Computed values

clean tungsten (110) surface, full inhibitor layer of CF3C2H4SH (bound by CF3C2H4SH → C3H4SF3* + ½ H2), in-plane cell area 1.48 nm², areal density of 6.1 molecules/nm² by rev-vdW-DF2//r2SCAN+rVV10 (remark: r2SCAN+rVV10 missed its lab check on layers' densities and losses; its electronic state is in doubt) => average ΔE of reaction per molecule -2.21 eV, reaction energy of putting back the most weakly held molecule -1.98 eV
amorphous In-Ga-Zn oxide (In:Ga:Zn = 1:3:2), O atom (bonded to 2 Ga and 1 Zn; 3.59 Å from the defect) at an O vacancy (charge +2; the missing O was bonded to 1 In, 1 Ga and 1 Zn; nearest metals In at 2.2 Å, Ga at 2.5 Å, Zn at 2.7 Å, Zn at 3.0 Å and Ga at 3.8 Å) by HSE06 on r2SCAN geometries (remark: such values missed their lab check; a learned potential made the glass; includes a lasting rearrangement of the glass) => C_Q(¹⁷O) 6.49 MHz
hydrogen interstitial (H_i) in a-In-Ga-Zn-O with In:Ga:Zn = 3:1:2, N = 168 atoms, sample 7 by r²SCAN (remark: a learned potential made the glass; not checked against measurements; the RPA puts such levels lower in energy; the trap may ionise in a larger cell) => E_CBM − ε(+1/-1), each charge state in its own ground-state site -0.81 eV
the gas-phase dissociative ionization e⁻ + Al(MeCp) → Al + MeCp⁺ + 2 e⁻ by ωB97M-V//ωB97X-D3(BJ) (remark: not checked against measurements; a ground state's spin is unsure) => reaction threshold energy from thermochemistry at 0 K 12.01 eV
isolated neutral B–K atom pair, ΔE = E_pair − ΣE_atom, lowest electronic state identified by scalar-relativistic r2SCAN (remark: not checked against measurements) => interatomic potential energy U(r) at r = 0.7 Å 115.5 eV, interatomic potential energy U(r) at r = 0.8 Å 72.48 eV, interatomic potential energy U(r) at r = 0.9 Å 45.14 eV, interatomic potential energy U(r) at r = 1 Å 28.40 eV, interatomic potential energy U(r) at r = 1.1 Å 18.27 eV, interatomic potential energy U(r) at r = 1.2 Å 12.11 eV
Mo(110) with 3.6 F per nm² on its terrace, etch step *MoF3 + *F → MoF4(g) (the Mo is an adatom, and takes F from the terrace), 1.12 nm² cell by RPBE//r2SCAN+rVV10 (remark: not checked against measurements; the open-shell product is less sure) => ΔE_rxn (to separated products) 2.55 eV
gaseous GeEt3, name: triethylgermanium by ωB97M-V//ωB97X-D3(BJ) => ΔE_relax (cation, neutral geometry → cation geometry) -0.97 eV, anion relaxation energy (E_relaxed − E_neutral geometry) -0.64 eV
Pt_Mo–H_ad complex in free-standing monolayer 2H-MoS₂ by r2SCAN+rVV10 (remark: such values missed their lab check) => acceptor ionization energy (−/0) 1.34 eV, (−/0) defect level below the bottom of the conduction band 0.42 eV, ε(0/-1) − E_vac -4.82 eV
non-crystalline InGaZnO₄, O atom (bonded to 2 In and 2 Zn at 1.87 to 2.26 Å), quenched structure 8, no defects by HSE06 on r2SCAN geometries (remark: such values missed their lab check; a learned potential made the glass) => C_Q(¹⁷O) -1.08 MHz
gaseous BaBr, name: barium monobromide by ωB97M-V//ωB97X-D3(BJ) => Ba 6s character of the vertically ionized orbital 88 %, proportion of the orbital vacated on vertical ionisation lying outside the occupied shells of the free atoms 10 %, RMS radius of the vertically ionized orbital 2.7 Å
SiO2 on Si(001) (model 3), added O atom (bonded to 1 H at 0.97 Å and 1 Si at 1.64 Å with an angle of 119°; 0.1 Å into the amorphous SiO2 from the interface) at a Si dangling bond (backed by three Si, a centre of the Pb family) with added OH (charge 0; 0.3 Å into the Si from the interface) in a stack by r2SCAN ΔSCF on HSE06 geometries (remark: atoms' shifts narrowly missed their lab check; one small model of the interface; includes a wider rearrangement of the stack; atoms move off their sites) => O 1s core-electron binding energy shift (ΔCEBE), zeroed at the interior average of the amorphous SiO₂ film without the defect -1.37 eV
the gas-phase dissociative electron attachment e⁻ + AsS → As + S⁻ by PBE0-D3(BJ)//ωB97X-D3(BJ) (remark: not checked against measurements) => reaction threshold energy from thermochemistry at 0 K 1.93 eV
a-InGaZnO (In:Ga:Zn = 2:1:2), O atom (bonded to 2 Ga and 2 Zn at 1.87 to 2.06 Å), quenched structure 3, no defects by r2SCAN with semicore states (remark: such values missed their lab check; a learned potential made the glass) => C_Q(¹⁷O) 2.48 MHz
amorphous HfO₂ with 6.7 OH/nm², tetrakis(dimethylamido)hafnium adsorbed on a full inhibitor layer of butanethiol (bound by BuSH + OH* → C4H9S* + H2O; 3.3 per nm²), less one molecule per cell,, lateral cell area: 1.19 nm² by r2SCAN+rVV10 (remark: not checked against measurements; one patch of a glass that a learned potential made) => E_ads of the molecule (negative = bound) -0.97 eV
CH3CH(CH3)NC(CH3)NC(CH2)CH2 adsorbed on Cu(111) by RPBE//rev-vdW-DF2 (remark: the same calculation in rev-vdW-DF2 missed its lab check) => E_form (ref. CH₄(g), NH₃(g), H₂(g)) 11.04 eV
zircon-type HfSiO₄, Hᵢ center, charge state -1 by r²SCAN (remark: such values missed their lab check) => initial-state O 1s core-level binding-energy shift relative to the perfect crystal, averaged over 2 atoms 2.0 Å from the defect center -0.54 eV, initial-state O 1s core-level binding-energy shift relative to the perfect crystal, averaged over 4 atoms 2.2 Å from the defect center -0.58 eV, initial-state O 1s core-level binding-energy shift relative to the perfect crystal, averaged over 2 atoms 3.3 Å from the defect center -0.73 eV, initial-state O 1s core-level binding-energy shift relative to the perfect crystal, averaged over 3 atoms 3.5 Å from the defect center -0.22 eV